{"formula": "C17H16ClCuN3O2", "sg": "P21", "xc": "r2SCAN+rVV10", "electrons per atom (filled shells, N 2p)": 3.6, "band centre from the valence band top (filled shells, N 2p) [eV]": -5.88, "electrons per atom (filled shells, H 1s)": 0.6, "band centre from the valence band top (filled shells, H 1s) [eV]": -6.21, "electrons per atom (filled shells, Cu 3d)": 9.3, "band centre from the valence band top (filled shells, Cu 3d) [eV]": -2.28}
{"formula": "IrCoSrB2", "sg": "I-4m2, #119", "xc": "DFT (r2SCAN)", "electrons per atom (filled shells, Co 3d)": 7.9, "band centre from the Fermi level (filled shells, Co 3d) [eV]": -1.90, "electrons per atom (filled shells, Ir 5d)": 7.9, "band centre from the Fermi level (filled shells, Ir 5d) [eV]": -4.28, "electrons per atom (filled shells, B 2p)": 2.6, "band centre from the Fermi level (filled shells, B 2p) [eV]": -3.81}
{"formula": "Al3RuLa2", "sg": "R-3m, #166", "xc": "DFT (r2SCAN)", "electrons per atom (filled shells, Al 3p)": 2.0, "band centre from the Fermi level (filled shells, Al 3p) [eV]": -2.59}
{"formula": "Fe2AgSr3O8", "sg": "Pmm2, #25", "xc": "r2SCAN+U", "electrons per atom (filled shells, Ag 4d)": 9.2, "band centre from the Fermi level (filled shells, Ag 4d) [eV]": -4.63, "electrons per atom (filled shells, Fe 3d)": 5.6, "band centre from the Fermi level (filled shells, Fe 3d) [eV]": -5.94, "electrons per atom (filled shells, O 2p)": 5.1, "band centre from the Fermi level (filled shells, O 2p) [eV]": -2.61}
{"formula": "RhBa6I3Br2", "sg": "C2/m, #12", "xc": "r2SCAN+rVV10", "electrons per atom (filled shells, Ba 5p)": 6.0, "band centre from the Fermi level (filled shells, Ba 5p) [eV]": -14.82, "electrons per atom (filled shells, Rh 4d)": 9.0, "band centre from the Fermi level (filled shells, Rh 4d) [eV]": -2.13, "electrons per atom (filled shells, I 5p)": 5.7, "band centre from the Fermi level (filled shells, I 5p) [eV]": -5.37}
{"formula": "Al2CrMoB2", "sg": "Amm2, #38", "xc": "DFT (r2SCAN)", "electrons per atom (filled shells, Mo 4d)": 5.4, "band centre from the Fermi level (filled shells, Mo 4d) [eV]": -3.50, "electrons per atom (filled shells, Cr 3d)": 5.3, "band centre from the Fermi level (filled shells, Cr 3d) [eV]": -2.41, "electrons per atom (filled shells, Al 3p)": 2.1, "band centre from the Fermi level (filled shells, Al 3p) [eV]": -4.70}
{"formula": "In2Au2Sr", "sg": "Pnma, #62", "xc": "DFT (r2SCAN)", "electrons per atom (filled shells, Au 5d)": 9.7, "band centre from the Fermi level (filled shells, Au 5d) [eV]": -4.82, "electrons per atom (filled shells, In 5s)": 1.4, "band centre from the Fermi level (filled shells, In 5s) [eV]": -5.56, "electrons per atom (filled shells, In 5p)": 2.4, "band centre from the Fermi level (filled shells, In 5p) [eV]": -2.88}
{"formula": "ZnIr3Sc4", "sg": "I4/mmm, #139", "xc": "DFT (r2SCAN)", "electrons per atom (filled shells, Sc 3d)": 1.9, "band centre from the Fermi level (filled shells, Sc 3d) [eV]": -2.63, "electrons per atom (filled shells, Ir 5d)": 8.1, "band centre from the Fermi level (filled shells, Ir 5d) [eV]": -3.00, "electrons per atom (filled shells, Zn 3d)": 9.9, "band centre from the Fermi level (filled shells, Zn 3d) [eV]": -7.53}
{"formula": "PuMgCuSe3", "sg": "P21/m, #11", "xc": "DFT (r2SCAN)", "electrons per atom (filled shells, Cu 3d)": 9.7, "band centre from the valence band top (filled shells, Cu 3d) [eV]": -2.47, "electrons per atom (filled shells, Pu 6d)": 2.1, "electrons per atom (filled shells, Pu 5f)": 5.3, "band centre from the valence band top (filled shells, Pu 5f) [eV]": -1.19, "electrons per atom (filled shells, Se 4p)": 4.8}
{"formula": "Y2MnGa6", "sg": "Fm-3m", "xc": "DFT (r2SCAN)", "electrons per atom (filled shells, Y 4d)": 2.2, "band centre from the Fermi level (filled shells, Y 4d) [eV]": -2.68, "electrons per atom (filled shells, Mn 3d)": 5.8, "band centre from the Fermi level (filled shells, Mn 3d) [eV]": -2.58, "electrons per atom (filled shells, Ga 4s)": 1.1, "band centre from the Fermi level (filled shells, Ga 4s) [eV]": -6.55}
{"formula": "GaAu8Si2", "sg": "C2/m, #12", "xc": "DFT (r2SCAN)", "electrons per atom (filled shells, Si 3p)": 2.9, "band centre from the Fermi level (filled shells, Si 3p) [eV]": -4.67}
{"formula": "Cu8NiCa3", "sg": "R-3m, #166", "xc": "DFT (r2SCAN)", "electrons per atom (filled shells, Ni 3d)": 9.1, "band centre from the Fermi level (filled shells, Ni 3d) [eV]": -1.49, "electrons per atom (filled shells, Cu 3d)": 9.8, "band centre from the Fermi level (filled shells, Cu 3d) [eV]": -3.13}
{"formula": "Sn5Zn2La5", "sg": "C2/m, #12", "xc": "DFT (r2SCAN)", "electrons per atom (filled shells, La 5d)": 2.2, "band centre from the Fermi level (filled shells, La 5d) [eV]": -1.81, "electrons per atom (filled shells, La 4f)": 0.1, "band centre from the Fermi level (filled shells, La 4f) [eV]": -1.25, "electrons per atom (filled shells, Zn 3d)": 9.9, "band centre from the Fermi level (filled shells, Zn 3d) [eV]": -7.53}
{"formula": "InRh4La2Sb3", "sg": "P-4m2, #115", "xc": "DFT (r2SCAN)", "electrons per atom (filled shells, La 5d)": 2.1, "band centre from the Fermi level (filled shells, La 5d) [eV]": -2.42, "electrons per atom (filled shells, La 4f)": 0.2, "band centre from the Fermi level (filled shells, La 4f) [eV]": -1.78, "electrons per atom (filled shells, Rh 4d)": 8.5, "band centre from the Fermi level (filled shells, Rh 4d) [eV]": -2.54}
{"formula": "Pt3IrMg4", "sg": "P4/mmm, #123", "xc": "DFT (r2SCAN)", "electrons per atom (filled shells, Ir 5d)": 8.6, "band centre from the Fermi level (filled shells, Ir 5d) [eV]": -2.15, "electrons per atom (filled shells, Pt 5d)": 9.4, "band centre from the Fermi level (filled shells, Pt 5d) [eV]": -3.36}
{"formula": "Al3Tb2Ge4", "sg": "Cmce, #64", "xc": "DFT (r2SCAN)", "electrons per atom (filled shells, Tb 5d)": 2.2, "band centre from the Fermi level (filled shells, Tb 5d) [eV]": -3.35, "electrons per atom (filled shells, Al 3p)": 1.9, "band centre from the Fermi level (filled shells, Al 3p) [eV]": -5.34, "electrons per atom (filled shells, Ge 4s)": 1.3, "band centre from the Fermi level (filled shells, Ge 4s) [eV]": -8.93}